{"compound": "gaseous Mo(NH2)", "system": "name: amidomolybdenum", "method": "binary-encounter-Bethe (BEB) theory on Hartree-Fock orbitals with an ωB97M-V threshold", "remark": "not checked against measurements; Hartree-Fock's electronic state may differ from DFT's; a structure keeps a stray imaginary mode", "total electron-impact ionization cross section at 8 eV [Å²]": 0.288, "total electron-impact ionization cross section at 10 eV [Å²]": 0.925, "total electron-impact ionization cross section at 12 eV [Å²]": 1.84, "total electron-impact ionization cross section at 15 eV [Å²]": 3.20, "total electron-impact ionization cross section at 20 eV [Å²]": 5.11, "total electron-impact ionization cross section at 30 eV [Å²]": 7.28}
{"compound": "gaseous Mo(CO)(NO)", "system": "name: carbonyl(nitrosyl)molybdenum", "method": "binary-encounter-Bethe (BEB) theory on Hartree-Fock orbitals with an ωB97M-V threshold", "remark": "not checked against measurements; its ionization threshold is unsure; Hartree-Fock's electronic state may differ from DFT's; a ground state's spin is unsure", "total electron-impact ionization cross section at 8 eV [Å²]": 0.0875, "total electron-impact ionization cross section at 10 eV [Å²]": 0.369, "total electron-impact ionization cross section at 12 eV [Å²]": 1.04, "total electron-impact ionization cross section at 15 eV [Å²]": 2.09, "total electron-impact ionization cross section at 20 eV [Å²]": 4.04, "total electron-impact ionization cross section at 30 eV [Å²]": 7.14}
{"compound": "gaseous Ti(OtBu)2", "system": "name: bis(tert-butoxo)titanium", "method": "binary-encounter-Bethe (BEB) theory on Hartree-Fock orbitals with an ωB97M-V threshold", "remark": "not checked against measurements; Hartree-Fock's electronic state may differ from DFT's", "total electron-impact ionization cross section at 8 eV [Å²]": 0.266, "total electron-impact ionization cross section at 10 eV [Å²]": 0.560, "total electron-impact ionization cross section at 12 eV [Å²]": 1.02, "total electron-impact ionization cross section at 15 eV [Å²]": 2.98, "total electron-impact ionization cross section at 20 eV [Å²]": 8.76, "total electron-impact ionization cross section at 30 eV [Å²]": 17.6}
{"compound": "gaseous ScI2", "system": "name: scandium diiodide", "method": "binary-encounter-Bethe (BEB) theory on Hartree-Fock orbitals with an ωB97M-V threshold", "remark": "not checked against measurements; its ionization threshold is unsure; Hartree-Fock's electronic state may differ from DFT's; may be too high, from the shift of the highest orbital", "total electron-impact ionization cross section at 8 eV [Å²]": 0.370, "total electron-impact ionization cross section at 10 eV [Å²]": 2.20, "total electron-impact ionization cross section at 12 eV [Å²]": 4.83, "total electron-impact ionization cross section at 15 eV [Å²]": 8.52, "total electron-impact ionization cross section at 20 eV [Å²]": 12.6, "total electron-impact ionization cross section at 30 eV [Å²]": 16.3}
{"compound": "gaseous MoS", "system": "name: molybdenum monosulfide", "method": "binary-encounter-Bethe (BEB) theory on Hartree-Fock orbitals with an ωB97M-V threshold", "remark": "not checked against measurements; its ionization threshold is unsure; Hartree-Fock's electronic state may differ from DFT's", "total electron-impact ionization cross section at 8 eV [Å²]": 0.0906, "total electron-impact ionization cross section at 10 eV [Å²]": 0.692, "total electron-impact ionization cross section at 12 eV [Å²]": 1.67, "total electron-impact ionization cross section at 15 eV [Å²]": 3.53, "total electron-impact ionization cross section at 20 eV [Å²]": 5.81, "total electron-impact ionization cross section at 30 eV [Å²]": 8.27}
{"compound": "gaseous SbMe", "system": "name: methylantimony", "method": "binary-encounter-Bethe (BEB) theory on Hartree-Fock orbitals with an ωB97M-V threshold", "remark": "not checked against measurements", "total electron-impact ionization cross section at 8 eV [Å²]": 0.0210, "total electron-impact ionization cross section at 10 eV [Å²]": 0.835, "total electron-impact ionization cross section at 12 eV [Å²]": 1.83, "total electron-impact ionization cross section at 15 eV [Å²]": 3.08, "total electron-impact ionization cross section at 20 eV [Å²]": 5.02, "total electron-impact ionization cross section at 30 eV [Å²]": 7.26}
{"compound": "gaseous TiCl(NMe2)", "system": "name: chloro(dimethylamido)titanium", "method": "binary-encounter-Bethe (BEB) theory on Hartree-Fock orbitals with an ωB97M-V threshold", "remark": "not checked against measurements; Hartree-Fock's electronic state may differ from DFT's", "total electron-impact ionization cross section at 8 eV [Å²]": 0.115, "total electron-impact ionization cross section at 10 eV [Å²]": 0.394, "total electron-impact ionization cross section at 12 eV [Å²]": 0.932, "total electron-impact ionization cross section at 15 eV [Å²]": 2.60, "total electron-impact ionization cross section at 20 eV [Å²]": 5.75, "total electron-impact ionization cross section at 30 eV [Å²]": 10.2}
{"compound": "gaseous AlMe(vinyl)", "system": "name: methyl(vinyl)aluminium", "method": "binary-encounter-Bethe (BEB) theory on Hartree-Fock orbitals with an ωB97M-V threshold", "remark": "not checked against measurements", "total electron-impact ionization cross section at 8 eV [Å²]": 0.274, "total electron-impact ionization cross section at 10 eV [Å²]": 0.756, "total electron-impact ionization cross section at 12 eV [Å²]": 1.53, "total electron-impact ionization cross section at 15 eV [Å²]": 2.91, "total electron-impact ionization cross section at 20 eV [Å²]": 5.54, "total electron-impact ionization cross section at 30 eV [Å²]": 8.96}
{"compound": "gaseous Ru(acac)", "system": "name: (acetylacetonato)ruthenium", "method": "binary-encounter-Bethe (BEB) theory on Hartree-Fock orbitals with an ωB97M-V threshold", "remark": "not checked against measurements; Hartree-Fock's electronic state may differ from DFT's; a ground state's spin is unsure", "total electron-impact ionization cross section at 8 eV [Å²]": 0.155, "total electron-impact ionization cross section at 10 eV [Å²]": 0.950, "total electron-impact ionization cross section at 12 eV [Å²]": 2.11, "total electron-impact ionization cross section at 15 eV [Å²]": 4.01, "total electron-impact ionization cross section at 20 eV [Å²]": 8.05, "total electron-impact ionization cross section at 30 eV [Å²]": 14.1}
{"compound": "gaseous BaMe", "system": "name: methylbarium", "method": "binary-encounter-Bethe (BEB) theory on Hartree-Fock orbitals with an ωB97M-V threshold", "remark": "not checked against measurements; too low, as an outer core shell is left out", "total electron-impact ionization cross section at 8 eV [Å²]": 3.90, "total electron-impact ionization cross section at 10 eV [Å²]": 5.60, "total electron-impact ionization cross section at 12 eV [Å²]": 6.75, "total electron-impact ionization cross section at 15 eV [Å²]": 8.23, "total electron-impact ionization cross section at 20 eV [Å²]": 9.77, "total electron-impact ionization cross section at 30 eV [Å²]": 10.9}
{"compound": "gaseous As(NMe2)2", "system": "name: bis(dimethylamido)arsenic", "method": "binary-encounter-Bethe (BEB) theory on Hartree-Fock orbitals with an ωB97M-V threshold", "remark": "not checked against measurements", "total electron-impact ionization cross section at 8 eV [Å²]": 0.333, "total electron-impact ionization cross section at 10 eV [Å²]": 0.874, "total electron-impact ionization cross section at 12 eV [Å²]": 1.69, "total electron-impact ionization cross section at 15 eV [Å²]": 3.36, "total electron-impact ionization cross section at 20 eV [Å²]": 7.32, "total electron-impact ionization cross section at 30 eV [Å²]": 13.4}
{"compound": "gaseous InMe(AsH3)", "system": "name: (arsine)(methyl)indium", "method": "binary-encounter-Bethe (BEB) theory on Hartree-Fock orbitals with an ωB97M-V threshold", "remark": "not checked against measurements", "total electron-impact ionization cross section at 8 eV [Å²]": 0.297, "total electron-impact ionization cross section at 10 eV [Å²]": 1.05, "total electron-impact ionization cross section at 12 eV [Å²]": 1.95, "total electron-impact ionization cross section at 15 eV [Å²]": 3.64, "total electron-impact ionization cross section at 20 eV [Å²]": 6.71, "total electron-impact ionization cross section at 30 eV [Å²]": 10.3}
{"compound": "gaseous Zr(NH2)3", "system": "name: triamidozirconium", "method": "binary-encounter-Bethe (BEB) theory on Hartree-Fock orbitals with an ωB97M-V threshold", "remark": "not checked against measurements; Hartree-Fock's electronic state may differ from DFT's", "total electron-impact ionization cross section at 8 eV [Å²]": 0.607, "total electron-impact ionization cross section at 10 eV [Å²]": 1.07, "total electron-impact ionization cross section at 12 eV [Å²]": 1.95, "total electron-impact ionization cross section at 15 eV [Å²]": 3.46, "total electron-impact ionization cross section at 20 eV [Å²]": 6.13, "total electron-impact ionization cross section at 30 eV [Å²]": 9.63}
{"compound": "gaseous RhCp(C4H6)", "system": "name: (butadiene)(cyclopentadienyl)rhodium", "method": "binary-encounter-Bethe (BEB) theory on Hartree-Fock orbitals with an ωB97M-V threshold", "remark": "not checked against measurements; Hartree-Fock's electronic state may differ from DFT's", "total electron-impact ionization cross section at 8 eV [Å²]": 0.189, "total electron-impact ionization cross section at 10 eV [Å²]": 0.961, "total electron-impact ionization cross section at 12 eV [Å²]": 2.17, "total electron-impact ionization cross section at 15 eV [Å²]": 4.69, "total electron-impact ionization cross section at 20 eV [Å²]": 9.86, "total electron-impact ionization cross section at 30 eV [Å²]": 17.6}
{"compound": "gaseous SrBr", "system": "name: strontium monobromide", "method": "binary-encounter-Bethe (BEB) theory on Hartree-Fock orbitals with an ωB97M-V threshold", "remark": "not checked against measurements", "total electron-impact ionization cross section at 8 eV [Å²]": 1.82, "total electron-impact ionization cross section at 10 eV [Å²]": 2.83, "total electron-impact ionization cross section at 12 eV [Å²]": 4.37, "total electron-impact ionization cross section at 15 eV [Å²]": 6.36, "total electron-impact ionization cross section at 20 eV [Å²]": 8.39, "total electron-impact ionization cross section at 30 eV [Å²]": 9.97}
{"compound": "gaseous Ir(acac)3", "system": "name: tris(acetylacetonato)iridium", "method": "binary-encounter-Bethe (BEB) theory on Hartree-Fock orbitals with an ωB97M-V threshold", "remark": "not checked against measurements; Hartree-Fock's electronic state may differ from DFT's", "total electron-impact ionization cross section at 8 eV [Å²]": 0.491, "total electron-impact ionization cross section at 10 eV [Å²]": 1.61, "total electron-impact ionization cross section at 12 eV [Å²]": 3.23, "total electron-impact ionization cross section at 15 eV [Å²]": 6.54, "total electron-impact ionization cross section at 20 eV [Å²]": 15.7, "total electron-impact ionization cross section at 30 eV [Å²]": 30.6}
{"compound": "gaseous Rh(allyl)(CO)2", "system": "name: (allyl)dicarbonylrhodium", "method": "binary-encounter-Bethe (BEB) theory on Hartree-Fock orbitals with an ωB97M-V threshold", "remark": "not checked against measurements; Hartree-Fock's electronic state may differ from DFT's", "total electron-impact ionization cross section at 8 eV [Å²]": 0.00807, "total electron-impact ionization cross section at 10 eV [Å²]": 0.717, "total electron-impact ionization cross section at 12 eV [Å²]": 1.63, "total electron-impact ionization cross section at 15 eV [Å²]": 3.29, "total electron-impact ionization cross section at 20 eV [Å²]": 6.49, "total electron-impact ionization cross section at 30 eV [Å²]": 12.0}
{"compound": "gaseous Al(iPr)", "system": "name: isopropylaluminium", "method": "binary-encounter-Bethe (BEB) theory on Hartree-Fock orbitals with an ωB97M-V threshold", "remark": "not checked against measurements", "total electron-impact ionization cross section at 8 eV [Å²]": 0.279, "total electron-impact ionization cross section at 10 eV [Å²]": 1.12, "total electron-impact ionization cross section at 12 eV [Å²]": 1.89, "total electron-impact ionization cross section at 15 eV [Å²]": 3.36, "total electron-impact ionization cross section at 20 eV [Å²]": 6.12, "total electron-impact ionization cross section at 30 eV [Å²]": 9.68}
{"compound": "gaseous HfCpMe", "system": "name: (cyclopentadienyl)(methyl)hafnium", "method": "binary-encounter-Bethe (BEB) theory on Hartree-Fock orbitals with an ωB97M-V threshold", "remark": "not checked against measurements; Hartree-Fock's electronic state may differ from DFT's; spin-contaminated", "total electron-impact ionization cross section at 8 eV [Å²]": 0.738, "total electron-impact ionization cross section at 10 eV [Å²]": 1.82, "total electron-impact ionization cross section at 12 eV [Å²]": 3.46, "total electron-impact ionization cross section at 15 eV [Å²]": 5.68, "total electron-impact ionization cross section at 20 eV [Å²]": 9.78, "total electron-impact ionization cross section at 30 eV [Å²]": 15.2}
{"compound": "gaseous CHI2", "system": "name: diiodomethyl radical", "method": "binary-encounter-Bethe (BEB) theory on Hartree-Fock orbitals with an ωB97M-V threshold", "remark": "not checked against measurements", "total electron-impact ionization cross section at 8 eV [Å²]": 0.0231, "total electron-impact ionization cross section at 10 eV [Å²]": 0.321, "total electron-impact ionization cross section at 12 eV [Å²]": 1.56, "total electron-impact ionization cross section at 15 eV [Å²]": 3.75, "total electron-impact ionization cross section at 20 eV [Å²]": 6.88, "total electron-impact ionization cross section at 30 eV [Å²]": 10.4}
{"compound": "gaseous WCpH", "system": "name: (cyclopentadienyl)hydridotungsten", "method": "binary-encounter-Bethe (BEB) theory on Hartree-Fock orbitals with an ωB97M-V threshold", "remark": "not checked against measurements; Hartree-Fock's electronic state may differ from DFT's", "total electron-impact ionization cross section at 8 eV [Å²]": 0.255, "total electron-impact ionization cross section at 10 eV [Å²]": 1.06, "total electron-impact ionization cross section at 12 eV [Å²]": 2.42, "total electron-impact ionization cross section at 15 eV [Å²]": 4.52, "total electron-impact ionization cross section at 20 eV [Å²]": 8.11, "total electron-impact ionization cross section at 30 eV [Å²]": 13.0}
{"compound": "gaseous CuCp(C2Me2)", "system": "name: (2-butyne)(cyclopentadienyl)copper", "method": "binary-encounter-Bethe (BEB) theory on Hartree-Fock orbitals with an ωB97M-V threshold", "remark": "not checked against measurements; Hartree-Fock's electronic state may differ from DFT's", "total electron-impact ionization cross section at 8 eV [Å²]": 0.470, "total electron-impact ionization cross section at 10 eV [Å²]": 1.45, "total electron-impact ionization cross section at 12 eV [Å²]": 2.47, "total electron-impact ionization cross section at 15 eV [Å²]": 4.21, "total electron-impact ionization cross section at 20 eV [Å²]": 7.98, "total electron-impact ionization cross section at 30 eV [Å²]": 14.3}
{"compound": "gaseous TaH", "system": "name: tantalum monohydride", "method": "binary-encounter-Bethe (BEB) theory on Hartree-Fock orbitals with an ωB97M-V threshold", "remark": "not checked against measurements; its ionization threshold is unsure; Hartree-Fock's electronic state may differ from DFT's; a ground state's spin is unsure", "total electron-impact ionization cross section at 8 eV [Å²]": 0.177, "total electron-impact ionization cross section at 10 eV [Å²]": 0.934, "total electron-impact ionization cross section at 12 eV [Å²]": 1.85, "total electron-impact ionization cross section at 15 eV [Å²]": 3.22, "total electron-impact ionization cross section at 20 eV [Å²]": 4.81, "total electron-impact ionization cross section at 30 eV [Å²]": 6.27}
{"compound": "gaseous HfCl2(OMe)", "system": "name: dichloro(methoxo)hafnium", "method": "binary-encounter-Bethe (BEB) theory on Hartree-Fock orbitals with an ωB97M-V threshold", "remark": "not checked against measurements; Hartree-Fock's electronic state may differ from DFT's", "total electron-impact ionization cross section at 8 eV [Å²]": 0.0972, "total electron-impact ionization cross section at 10 eV [Å²]": 0.417, "total electron-impact ionization cross section at 12 eV [Å²]": 0.691, "total electron-impact ionization cross section at 15 eV [Å²]": 2.20, "total electron-impact ionization cross section at 20 eV [Å²]": 5.49, "total electron-impact ionization cross section at 30 eV [Å²]": 9.94}
{"compound": "gaseous Zr(MeCp)Me(OMe)", "system": "name: methoxo(methyl)(methylcyclopentadienyl)zirconium", "method": "binary-encounter-Bethe (BEB) theory on Hartree-Fock orbitals with an ωB97M-V threshold", "remark": "not checked against measurements; Hartree-Fock's electronic state may differ from DFT's", "total electron-impact ionization cross section at 8 eV [Å²]": 0.519, "total electron-impact ionization cross section at 10 eV [Å²]": 1.28, "total electron-impact ionization cross section at 12 eV [Å²]": 2.62, "total electron-impact ionization cross section at 15 eV [Å²]": 5.03, "total electron-impact ionization cross section at 20 eV [Å²]": 10.3, "total electron-impact ionization cross section at 30 eV [Å²]": 17.9}
{"compound": "gaseous Ir(PH3)", "system": "name: (phosphine)iridium", "method": "binary-encounter-Bethe (BEB) theory on Hartree-Fock orbitals with an ωB97M-V threshold", "remark": "not checked against measurements; Hartree-Fock's electronic state may differ from DFT's", "total electron-impact ionization cross section at 8 eV [Å²]": 0.0935, "total electron-impact ionization cross section at 10 eV [Å²]": 0.752, "total electron-impact ionization cross section at 12 eV [Å²]": 1.94, "total electron-impact ionization cross section at 15 eV [Å²]": 3.60, "total electron-impact ionization cross section at 20 eV [Å²]": 6.40, "total electron-impact ionization cross section at 30 eV [Å²]": 9.71}
{"compound": "gaseous Sn(allyl)", "system": "name: (allyl)tin", "method": "binary-encounter-Bethe (BEB) theory on Hartree-Fock orbitals with an ωB97M-V threshold", "remark": "not checked against measurements", "total electron-impact ionization cross section at 8 eV [Å²]": 0.610, "total electron-impact ionization cross section at 10 eV [Å²]": 1.64, "total electron-impact ionization cross section at 12 eV [Å²]": 2.96, "total electron-impact ionization cross section at 15 eV [Å²]": 4.56, "total electron-impact ionization cross section at 20 eV [Å²]": 7.13, "total electron-impact ionization cross section at 30 eV [Å²]": 10.4}
{"compound": "gaseous BaCl", "system": "name: barium monochloride", "method": "binary-encounter-Bethe (BEB) theory on Hartree-Fock orbitals with an ωB97M-V threshold", "remark": "not checked against measurements; too low, as an outer core shell is left out", "total electron-impact ionization cross section at 8 eV [Å²]": 3.21, "total electron-impact ionization cross section at 10 eV [Å²]": 4.35, "total electron-impact ionization cross section at 12 eV [Å²]": 5.40, "total electron-impact ionization cross section at 15 eV [Å²]": 7.05, "total electron-impact ionization cross section at 20 eV [Å²]": 8.69, "total electron-impact ionization cross section at 30 eV [Å²]": 9.89}
{"compound": "gaseous RuBr(CO)4", "system": "name: bromotetracarbonylruthenium", "method": "binary-encounter-Bethe (BEB) theory on Hartree-Fock orbitals with an ωB97M-V threshold", "remark": "not checked against measurements; Hartree-Fock's electronic state may differ from DFT's", "total electron-impact ionization cross section at 8 eV [Å²]": 0.0168, "total electron-impact ionization cross section at 10 eV [Å²]": 0.233, "total electron-impact ionization cross section at 12 eV [Å²]": 1.08, "total electron-impact ionization cross section at 15 eV [Å²]": 2.83, "total electron-impact ionization cross section at 20 eV [Å²]": 5.66, "total electron-impact ionization cross section at 30 eV [Å²]": 11.2}
{"compound": "gaseous Mo(CO)", "system": "name: carbonylmolybdenum", "method": "binary-encounter-Bethe (BEB) theory on Hartree-Fock orbitals with an ωB97M-V threshold", "remark": "not checked against measurements; Hartree-Fock's electronic state may differ from DFT's", "total electron-impact ionization cross section at 8 eV [Å²]": 0.227, "total electron-impact ionization cross section at 10 eV [Å²]": 0.801, "total electron-impact ionization cross section at 12 eV [Å²]": 1.58, "total electron-impact ionization cross section at 15 eV [Å²]": 2.70, "total electron-impact ionization cross section at 20 eV [Å²]": 4.50, "total electron-impact ionization cross section at 30 eV [Å²]": 6.82}
{"compound": "gaseous SiH2(iPr)", "system": "name: dihydrido(isopropyl)silicon", "method": "binary-encounter-Bethe (BEB) theory on Hartree-Fock orbitals with an ωB97M-V threshold", "remark": "not checked against measurements", "total electron-impact ionization cross section at 8 eV [Å²]": 0.0258, "total electron-impact ionization cross section at 10 eV [Å²]": 0.397, "total electron-impact ionization cross section at 12 eV [Å²]": 0.798, "total electron-impact ionization cross section at 15 eV [Å²]": 1.98, "total electron-impact ionization cross section at 20 eV [Å²]": 4.80, "total electron-impact ionization cross section at 30 eV [Å²]": 8.84}
{"compound": "gaseous Sn(iPr)(NMe2)3", "system": "name: tris(dimethylamido)(isopropyl)tin", "method": "binary-encounter-Bethe (BEB) theory on Hartree-Fock orbitals with an ωB97M-V threshold", "remark": "not checked against measurements", "total electron-impact ionization cross section at 8 eV [Å²]": 0.231, "total electron-impact ionization cross section at 10 eV [Å²]": 1.17, "total electron-impact ionization cross section at 12 eV [Å²]": 2.40, "total electron-impact ionization cross section at 15 eV [Å²]": 5.18, "total electron-impact ionization cross section at 20 eV [Å²]": 12.6, "total electron-impact ionization cross section at 30 eV [Å²]": 23.9}